wurtzite AlN in P63mc, B on Al's site next to C on N's site, charge +2, spin 1/2, about Cs symmetry, nucleus: N with 1 C at 1.53 Å and 3 Al at 1.88 to 2.02 Å, 1.53 Å from the atom with the most spin / HSE / isotropic ¹⁴N hfcc: 0.02 MHz / dipolar hyperfine coupling T of ¹⁴N (A∥ = A_iso + 2T): 4.35 MHz / CQ(¹⁴N): 3.57 MHz / quadrupolar asymmetry parameter ηQ: 0.27 / N↑ − N↓ in the atom's Voronoi cell: 0.075 electrons / site-projected net spin of s character (PAW sphere): 0.001 electrons